Calculations on LaTiO3 (space group R-3c) with RPBE yield a mean density of states in a window of roughly ±0.2 eV centred on EF of 0.457 states/eV per atom.